In3GaTe4, sheet, +1.5% uniaxial strain along a shortest lattice vector
functional: DFT (PBEsol)
IP: 5.43 eV

NpSO$_{5}$, nanosheet, biaxially strained in plane by +1.2%
functional: HSE06 hybrid DFT
IP: 8.41 eV

SnSeTe, nanosheet, biaxially strained in plane by +2%
functional: r²SCAN+rVV10
IP: 5.87 eV

Cd$_{2}$SSe, nanosheet
functional: DFT (PBEsol)
remark: doubtful
IP: 4.77 eV

CdSnSeTe, nanosheet
functional: DFT-LDA
remark: doubtful
IP: 4.69 eV

NbSe$_{2}$Cl$_{2}$, nanosheet, uniaxial ΔL/L$_{0}$ = -1% along the in-plane direction orthogonal to a shortest lattice vector
functional: HLE17
IP: 6.89 eV

Sn4Se3Te, sheet, +0.75% biaxial strain in its plane
functional: DFT-LDA
IP: 4.72 eV

hafnium zirconium titanium selenide (HfZrTi$_{2}$Se$_{8}$), nanosheet, ε$_{yy}$ = +1%, other strain components zero, y in-plane and ⊥ shortest lattice vector
functional: TASK
IP: 5.72 eV

Sn$_{2}$SeTe, nanosheet, biaxially strained in plane by +1.2%
functional: HSE06 hybrid DFT
IP: 4.43 eV

AgSb2BiSe6, sheet
functional: HSE06@PBE
remark: doubtful
IP: 5.81 eV

CdCl2, sheet
functional: DFT-LDA
IP: 8.20 eV

dicesium oxide, nanosheet
functional: DFT (PBEsol)
IP: 1.93 eV

CdI2, sheet
functional: DFT-LDA
IP: 6.41 eV

ScGeBiTe$_{4}$, nanosheet, biaxially strained in plane by +0.75%
functional: DFT-LDA
remark: doubtful
IP: 5.93 eV

hafnium(IV) sulfide, nanosheet
functional: HSE06 hybrid DFT
IP: 6.99 eV

GaB3N2P2, sheet, -2% uniaxial strain in its plane, at right angles to a shortest lattice vector
functional: DFT-LDA
remark: doubtful: the cell may not be fully relaxed
IP: 5.47 eV

copper dichloride, nanosheet, uniaxial ΔL/L$_{0}$ = -2.4% along the in-plane direction orthogonal to a shortest lattice vector
functional: r²SCAN+D4
IP: 7.12 eV

Al$_{2}$SeS, nanosheet
functional: r2SCAN meta-GGA
IP: 6.20 eV

Sn$_{2}$GeSe$_{6}$, nanosheet, biaxially strained in plane by +0.5%
functional: DFT (PBEsol)
IP: 5.83 eV

hafnium titanium selenide (Hf$_{3}$TiSe$_{8}$), nanosheet
functional: r2SCAN meta-GGA
IP: 5.78 eV

indium(II) sulfide, nanosheet
functional: DFT (PBEsol)
IP: 6.40 eV

SnInBiTe4, sheet, +2% uniaxial strain along a shortest lattice vector
functional: DFT (PBEsol)
remark: doubtful
IP: 5.08 eV

PbFI, sheet
functional: DFT (PBEsol)
IP: 6.53 eV

chromium(III) oxide chloride, nanosheet, uniaxial ΔL/L$_{0}$ = +1% along the in-plane direction orthogonal to a shortest lattice vector
functional: HSE06 hybrid DFT
IP: 7.73 eV